compound	case	theory	remark	result
a-SiCN:H (39 at.% H, Si36N22C28H54)	reaction Si-H + HF → Si-F + H2 of one molecule with one Si-H bond, local environment of one 1.49 Å bond selected for an energetically low transition state: target Si linked to 1 H, 2 N and 1 C, outgoing H to 1 Si	r²SCAN+rVV10	barely checked against measurements; the glass is a bond-switching model; other bonds change too; probably about 0.2 eV too low, to judge by coupled cluster on molecules; the highest of 2 saddles	transition-state energy (relative to the free gas and the empty glass) 0.50 eV; activation barrier (from the molecule's lowest state beside the bond) 0.92 eV
amorphous Si3N4 with 4.3 NH2 and 4.3 NH per nm²	reaction [C2F3O2]* + Mo(CO)6 → [C2F3O2]Mo(CO)5* + CO at a full inhibitor layer of CF3COOH (bound by CF3COOH + NH2* → C2O2F3* + NH3; 3.4 per nm²), less one molecule per cell,, 1.16 nm² cell	optB88-vdW//r²SCAN+rVV10	not checked against measurements; its edge-sharing tetrahedra may be unusually reactive; one patch of a glass that a learned potential made; the slab has a lower form	transition-state energy (relative to the separated reactants) 0.64 eV; activation barrier (from the adsorbed state) 1.48 eV; reaction energy (from the separated reactants to the adsorbed products) 0.11 eV; reaction energy (from the separated reactants to the separated products) 0.42 eV
Ru (0001), bare	reaction MoCl5 → MoCl4* + Cl* at a full inhibitor layer of (dimethylamino)trimethylsilane (bound by SiMe3(NMe2) → SiC5H14N* + ½ H2; 1.9 per nm²), less one molecule per cell,, 1.57 nm² supercell	r²SCAN+rVV10	not checked against measurements	transition-state energy (relative to the separated reactants) -5.50 eV; activation barrier (from the adsorbed state) 0.65 eV; shift of the transition-state energy by the inhibitor (inhibited less uninhibited surface, each at its best site) 0.32 eV
amorphous HfO2 with 6.7 OH per nm²	reaction O-H* + MoO2Cl2 → O-MoO2Cl* + HCl at a full inhibitor layer of (dimethylamino)trimethylsilane (bound by SiMe3(NMe2) + H* → SiC3H9* + C2H7N; 2.5 per nm²), less one molecule per cell,, 1.19 nm² cell	HSE06-D3(BJ)//r²SCAN+rVV10	not checked against measurements; one patch of a glass that a learned potential made	transition-state energy (relative to the separated reactants) -1.02 eV; activation barrier (from the adsorbed state) 0.73 eV; shift of the transition-state energy by the inhibitor (inhibited less uninhibited surface, each at its best site) 0.14 eV; reaction energy (from the separated reactants to the adsorbed products) -1.38 eV; reaction energy (from the separated reactants to the separated products) -0.94 eV